aluminum nitride (AlN), scandium–nitrogen defect pair (Sc_Al–N_i), charge +2, spin 1/2, about Cs symmetry, nucleus: N with 4 Al at 1.84 to 1.91 Å, 3.02 Å from the atom with the most spin, mean of 2 alike
functional: DD-PBE0 on HSE06 geometries
remark: the sign means little, as η is near 1
quadrupole coupling eQVzz/h of ¹⁴N: -0.20 MHz

wurtzite GaN (P63mc), Li on Ga's site next to Sc on Ga's site, charge 0, spin 1, about Cs symmetry, nucleus: N with 2 Ga at 1.89 Å, 1 Li at 1.94 Å and 1 Sc at 2.02 Å, 3.29 Å from the atom with the most spin
functional: r2SCAN on HSE06 geometries
quadrupole coupling eQVzz/h of ¹⁴N: 1.56 MHz
net spin on the atom (in its Voronoi cell): 0.136 electrons